- a-InGaZnO4 (low density, 5.24 g/cc), H atom (neighbours Ga at 1.64 Å (which has 3 O), Ga at 1.85 Å (3 O); nearest O at 2.71 and 2.76 Å) at an O vacancy holding two H (charge 0; as two H on metals; the missing O was bonded to 2 Ga and 1 Zn; nearest metals Ga at 1.7 Å, Ga at 1.9 Å, Zn at 3.4 Å, In at 3.9 Å and Ga at 4.1 Å): HSE06 on r2SCAN geometries (remark: such values missed their lab check, which had only other elements; a learned potential made the glass) NQCC C_Q for ²H 0.087 MHz, quadrupole asymmetry parameter η 0.10